crystal  symmetry  method  result
BaNbReO7  R-3  r2SCAN  density 5.64 g/cm³; energy above competing phases 45 meV/atom; cohesive energy 6.16 eV/atom
PdTa2  P4/nmm  r2SCAN  density 15.33 g/cm³; energy above competing phases -6 meV/atom; cohesive energy 6.94 eV/atom; states at Fermi level 0.80 per eV per atom